First-principles data

Na₆Rb₃SbAs₂O₁₂ in I222 was studied in GGA-PBEsol (remark: doubtful), where its hole mass (harmonic mean over directions) equals 4.736 m_e.